Calculated properties

[HSE] Ga5N4Sb (R3m, No. 160): E_f = -0.33 eV per atom